First-principles data

TiSnS4, sheet
functional: PBE
IP: 6.42 eV

Rh, (111)-oriented slab, thickness of about 11 Å, with substitution of the outermost Rh by Co
functional: PBE
density of electronic states g(E) within roughly 0.2 eV on either side of the Fermi level: 1.447 states/eV per atom
spin polarization P close to the Fermi level: -18.73 %
largest local magnetic moment (spin contribution): 1.948 μB

ThCd2 intermetallic in P6/mmm, no. 191
functional: r2SCAN
unit-cell edge length a: 5.066 Å
lattice constant c: 3.437 Å
density: 9.931 g/cm³
average nearest-neighbor distance: 3.081 Å
separation of the closest pair of atoms: 2.925 Å
measured: a = 5.005, c = 3.514 Å (AlB2 type)

Zr2Ga intermetallic in I4/mcm, no. 140, (100) face, thickness t = 13.2 Å
functional: optB88-vdW
vacuum work function: 2.87 eV

TiNb4AlC2 (titanium niobium aluminum carbide) in P-6m2, no. 187, aluminum-site cadmium, 1 of 4 replaced
functional: PBEsol
remark: doubtful: the cells may differ in a second way, such as a distortion that only some of them made, so their differences needn't come from the stated change
unit-cell edge length a: 3.079 Å
lattice constant c: 14.32 Å
volume change per atom: 1.165 %

Y2TaNbO8 (yttrium tantalum niobium oxide) in P-1, no. 2
functional: PBEsol
harmonic average of the effective mass of holes over crystal directions: 3.734 m₀

CdS (cadmium sulfide) in P6_3mc, no. 186, (10-10) face, thickness t = 7.3 Å
functional: PBE
average nearest-neighbor distance: 2.465 Å
slab thickness d between the centres of the outermost atoms: 6.691 Å
separation of the closest pair of atoms: 2.410 Å

Pt3Te5Se in R3, neutral Se-on-Te antisite (site 1 of 3), 36-atom cell
functional: PBE
average outward movement of the atoms coordinating the defect site: -0.031 Å
maximum host-atom displacement Δr_max: 0.044 Å

TaW3S8 (tantalum tungsten sulfide) in Pmm2, no. 25, tungsten-site niobium (site 3 of 3), 1 of 6 replaced
functional: r²SCAN+D3(BJ)
unit-cell edge length a: 3.235 Å
unit cell dimension b: 12.20 Å
lattice constant c: 5.608 Å
mean distance between the dopant and its 6 nearest neighbours: 2.448 Å
volume change per atom: 1.159 %

CrFe4 intermetallic in C2/m, no. 12
functional: PBE
remark: doubtful
density of electronic states g(E) within roughly 0.2 eV on either side of the Fermi level: 0.831 states/eV per atom
spin polarization P close to the Fermi level: 30.74 %
largest local magnetic moment (spin contribution): 2.242 μB

MoP (molybdenum phosphide) in P-6m2, no. 187
functional: PBEsol
remark: doubtful: it includes the strain energy of another functional's geometry
E_f: -0.76 eV per atom

SnSiO4 in C222_1, no. 20
functional: SevenNet-l3i5 (machine-learned potential)
shear modulus (VRH average): 15.96 GPa
Hill-averaged Young's modulus: 29.41 GPa
largest normal-mode wavenumber at the simulation cell's Brillouin-zone center: 997.0 1/cm
Poisson's ratio (Voigt–Reuss–Hill average): -0.079
polycrystalline longitudinal sound velocity: 2.987 km/s
polycrystalline transverse sound velocity: 2.188 km/s

Ti, (0001)-oriented slab, thickness of about 9 Å, with substitution of the outermost Ti by Ta
functional: r2SCAN
density of electronic states g(E) within roughly 0.2 eV on either side of the Fermi level: 1.664 states/eV per atom

CdZnTe2 (cadmium zinc telluride) in P3m1, no. 156, (11-20) face, thickness t = 9.0 Å
functional: PBE+D3(BJ)
EA: 3.39 eV

B1 PbSe(110) surface, thickness t = 6.6 Å
functional: PBE
vacuum work function: 4.40 eV

CdHgSSe(11-20) surface in R3m, no. 160, thickness t = 4.2 Å
functional: HSE03
IP: 6.07 eV

rock salt ZrN(001) surface in Fm-3m, no. 225, thickness t = 4.6 Å
functional: SevenNet-0 (machine-learned potential)
surface energy γ: 1.12 J/m2

BaSr2O3 in P-3m1, neutral Sr vacancy, 24-atom cell
functional: HSE06
calculated largest eigenvalue gap in the neighborhood of the Fermi level: 3.368 eV
calculated HOMO-LUMO gap: 0.087 eV
net spin magnetic moment per cell: 2 μB
largest local magnetic moment (spin contribution): 0.272 μB

LiSbSeS in Cc, no. 9
functional: HSE06
remark: doubtful: it includes the strain energy of another functional's geometry
energy of mixing ΔE_mix (reference states: LiSbS2 and LiSbSe2, both in space group C2/c): 4.005 meV per atom

InGa2AsSb2(11-20) surface in P3m1, no. 156, thickness t = 4.3 Å
functional: PBE+D4
calculated band gap: 1.15 eV

Li4Cl3Br in C2/m, (010) surface, 3.6 Å film
functional: PBE
EA: 1.97 eV

MgTiO3 (magnesium titanium oxide) in P-1, no. 2
functional: B3LYP
calculated largest eigenvalue gap in the neighborhood of the Fermi level: 5.416 eV
calculated HOMO-LUMO gap: 5.416 eV
measured: MgTiO3 (geikielite, R-3): band gap = 3.7 eV

Si6Ge3CSn2 in P1, neutral C-on-Si antisite (site 5 of 6), 36-atom cell
functional: PBEsol
maximum host-atom displacement Δr_max: 0.390 Å

In3GaSe3S, two-dimensional (2D) nanosheet
functional: PET-OMat-S (machine-learned potential)
mixing energy relative to isostructural In3GaSe4 and In3GaS4 sheets: 0.297 meV per atom